Computed values

DFT (r2SCAN) predicts that rhombohedral Sn2O3 in R3m has a formation enthalpy of -1.50 eV per atom.
DFT (LDA) gives tetragonal ZrNb2Os in P42/mmc a formation enthalpy of -0.20 eV per atom.
DFT (r2SCAN) predicts that trigonal K2TiF6 in P-3m1 has a formation enthalpy of -3.53 eV per atom.
DFT (r2SCAN) predicts that orthorhombic NaAuSi in Imm2 has a formation enthalpy of -0.30 eV per atom.
DFT (r2SCAN) predicts that cubic PtCu3Be4 in Im-3m has a formation enthalpy of -0.27 eV per atom.
DFT (r2SCAN) gives rhombohedral LuZrS2 in R-3m a formation enthalpy of -1.83 eV per atom.
DFT (r2SCAN) predicts that rhombohedral LiCaGa3 in R-3m has a formation enthalpy of -0.51 eV per atom.
DFT (r2SCAN) predicts that tetragonal Sc2OsIn in P4/mmm has a formation enthalpy of -0.59 eV per atom.
r2SCAN+rVV10 gives rhombohedral K2Cd3Br8 in R-3m a formation enthalpy of -1.32 eV per atom.
r2SCAN+rVV10 predicts that tetragonal RbMgHF2 in P4/mmm has a formation enthalpy of -2.50 eV per atom.
DFT (r2SCAN) gives orthorhombic Ba2PtBi4 in Amm2 a formation enthalpy of -0.74 eV per atom.
r2SCAN+D4 predicts that AuSbSe in Pca21 has a formation enthalpy of -0.14 eV per atom.